[DFT-r2SCAN] amorphous indium gallium zinc oxide with an atomic ratio of In:Ga:Zn = 2:2:1, O atom (bonded to 2 In and 1 Ga; 3.36 Å from the defect) at interstitial H (charge +1; as a hydroxyl; nearest metals Ga at 2.2 Å, Ga at 2.5 Å, Ga at 2.7 Å, In at 2.8 Å and Ga at 3.3 Å) (remark: not checked against measurements; a learned potential made the glass; without the cell's charged background, about 0.2 eV higher per unit of positive charge; with the core hole its sign may differ): initial-state O 1s binding energy relative to the average for oxygen in the defect-free film = -0.50 eV, O 1s binding energy shift without final-state effects, relative to the same atom in the absence of the defect = 0.02 eV
[DFT-r2SCAN] am-InGaZnO4, O atom (bonded to 1 In and 2 Ga; 3.62 Å from the defect) at interstitial H (charge -1; as H on metal; nearest metals Ga at 1.6 Å, Zn at 2.9 Å, Ga at 3.2 Å, In at 3.2 Å and Ga at 3.3 Å) (remark: not checked against measurements; a learned potential made the glass; usually not the lowest form at this charge; without the cell's charged background, about 0.2 eV higher per unit of positive charge; with the core hole its sign may differ): initial-state O 1s binding energy relative to the average for oxygen in the defect-free film = 0.30 eV, O 1s binding energy shift without final-state effects, relative to the same atom in the absence of the defect = 0.01 eV
[PBEsol on HSE06 geometries] SiO2/Si(110) interface, model's only O atom bonded to one H and one Si in the amorphous SiO2 in a stack (remark: atoms' shifts narrowly missed their lab check; one small model of the interface): initial-state ΔE_B(O 1s) relative to the mean E_B inside amorphous SiO2 = -0.27 eV
[DFT-r2SCAN] amorphous indium gallium zinc oxide with an atomic ratio of In:Ga:Zn = 1:1:4, O atom (bonded to 1 Ga and 3 Zn; 3.10 Å from the defect) at an O vacancy holding one H (charge -1; as H on metal; the missing O was bonded to 1 Ga and 3 Zn; nearest metals Ga at 1.7 Å, Zn at 2.0 Å, Zn at 2.5 Å, Zn at 2.6 Å and Zn at 3.3 Å) (remark: not checked against measurements; a learned potential made the glass; it may ionize in a larger cell; metals trap two of the electrons, and in HSE06 such forms are almost never as stable as charge +1; includes a lasting rearrangement of the glass; without the cell's charged background, about 0.2 eV higher per unit of positive charge; with the core hole its sign may differ): initial-state O 1s binding energy relative to the average for oxygen in the defect-free film = -0.22 eV, O 1s binding energy shift without final-state effects, relative to the same atom in the absence of the defect = -0.10 eV
[DFT-r2SCAN] amorphous indium gallium zinc oxide with an atomic ratio of In:Ga:Zn = 4:1:1, O atom (bonded to 3 In and 1 Zn; 3.09 Å from the defect) at an O vacancy (charge +2; the missing O was bonded to 3 In and 1 Zn; nearest metals In at 2.4 Å, In at 2.6 Å, Zn at 2.6 Å, In at 2.7 Å and In at 3.3 Å) (remark: not checked against measurements; a learned potential made the glass; without the cell's charged background, about 0.2 eV higher per unit of positive charge; with the core hole its sign may differ): initial-state O 1s binding energy relative to the average for oxygen in the defect-free film = 0.32 eV, O 1s binding energy shift without final-state effects, relative to the same atom in the absence of the defect = 0.49 eV
[DFT-r2SCAN] am-Ga2O3, O atom (bonded to 3 Ga; 3.34 Å from the defect) at an O vacancy (charge 0; the missing O was bonded to 3 Ga; nearest metals Ga at 1.5 Å, Ga at 1.6 Å, Ga at 2.5 Å, Ga at 3.3 Å and Ga at 3.3 Å) (remark: not checked against measurements; a learned potential made the glass; with the core hole its sign may differ): initial-state O 1s binding energy relative to the average for oxygen in the defect-free film = 0.17 eV, O 1s binding energy shift without final-state effects, relative to the same atom in the absence of the defect = 0.16 eV
[DFT-r2SCAN] amorphous ternary oxide containing gallium and zinc in a mole ratio of 1 to 1, O atom (bonded to 2 Ga and 1 Zn; 3.07 Å from the defect) at interstitial H (charge -1; as H on metal; nearest metals Zn at 1.6 Å, Ga at 2.2 Å, Ga at 2.4 Å, Ga at 2.9 Å and Ga at 3.0 Å) (remark: not checked against measurements; a learned potential made the glass; usually not the lowest form at this charge; without the cell's charged background, about 0.2 eV higher per unit of positive charge; with the core hole its sign may differ): initial-state O 1s binding energy relative to the average for oxygen in the defect-free film = 0.12 eV, O 1s binding energy shift without final-state effects, relative to the same atom in the absence of the defect = -0.15 eV
[DFT-r2SCAN] amorphous indium gallium zinc oxide with an atomic ratio of In:Ga:Zn = 5:1:6, O atom (bonded to 2 In and 2 Zn; 2.27 Å from the defect) at interstitial H (charge +1; as a hydroxyl; nearest metals Zn at 2.3 Å, In at 2.4 Å, In at 2.5 Å, Zn at 2.6 Å and In at 3.0 Å) (remark: not checked against measurements; a learned potential made the glass; without the cell's charged background, about 0.2 eV higher per unit of positive charge; with the core hole its sign may differ): initial-state O 1s binding energy relative to the average for oxygen in the defect-free film = 0.36 eV, O 1s binding energy shift without final-state effects, relative to the same atom in the absence of the defect = 0.13 eV
[DFT-r2SCAN] amorphous indium gallium zinc oxide with an atomic ratio of In:Ga:Zn = 2:1:1, O atom (bonded to 4 In; 2.78 Å from the defect) at interstitial H (charge +1; as a hydroxyl; nearest metals Zn at 2.5 Å, In at 2.7 Å, In at 2.8 Å, In at 3.2 Å and In at 3.2 Å) (remark: not checked against measurements; a learned potential made the glass; without the cell's charged background, about 0.2 eV higher per unit of positive charge; with the core hole its sign may differ): initial-state O 1s binding energy relative to the average for oxygen in the defect-free film = 0.57 eV, O 1s binding energy shift without final-state effects, relative to the same atom in the absence of the defect = 0.24 eV
[DFT-r2SCAN] amorphous indium gallium zinc oxide with an atomic ratio of In:Ga:Zn = 1:1:2, O atom (of a hydroxyl; neighbours Zn at 1.93 Å (which has 4 O), Zn at 2.05 Å (5 O), Zn at 2.06 Å (4 O); H at 0.984 Å; 0.98 Å from the defect) at interstitial H (charge +1; as a hydroxyl; nearest metals Zn at 2.3 Å, Zn at 2.6 Å, Zn at 2.6 Å, In at 2.7 Å and In at 2.8 Å) (remark: not checked against measurements; a learned potential made the glass; without the cell's charged background, about 0.2 eV higher per unit of positive charge; with the core hole its sign may differ): initial-state O 1s binding energy relative to the average for oxygen in the defect-free film = 0.54 eV, O 1s binding energy shift without final-state effects, relative to the same atom in the absence of the defect = 0.98 eV
[DFT-r2SCAN] amorphous indium gallium zinc oxide with an atomic ratio of In:Ga:Zn = 10:1:1, O atom (bonded to 3 In; 3.89 Å from the defect) at an O vacancy (charge 0; the missing O was bonded to 3 In; nearest metals In at 1.8 Å, In at 2.3 Å, In at 2.3 Å, In at 3.1 Å and In at 3.6 Å) (remark: not checked against measurements; a learned potential made the glass; it may ionize in a larger cell; with the core hole its sign may differ): initial-state O 1s binding energy relative to the average for oxygen in the defect-free film = -0.25 eV, O 1s binding energy shift without final-state effects, relative to the same atom in the absence of the defect = -0.21 eV
[DFT-r2SCAN] amorphous ternary oxide containing gallium and zinc in a mole ratio of 2 to 1, O atom (bonded to 2 Ga and 1 Zn; 3.02 Å from the defect) at interstitial H (charge -1; as H on metal; nearest metals Ga at 1.7 Å, Ga at 1.8 Å, Ga at 3.2 Å, Ga at 3.3 Å and Ga at 3.6 Å) (remark: not checked against measurements; a learned potential made the glass; usually not the lowest form at this charge; includes a lasting rearrangement of the glass; without the cell's charged background, about 0.2 eV higher per unit of positive charge; with the core hole its sign may differ): initial-state O 1s binding energy relative to the average for oxygen in the defect-free film = -0.01 eV, O 1s binding energy shift without final-state effects, relative to the same atom in the absence of the defect = -0.22 eV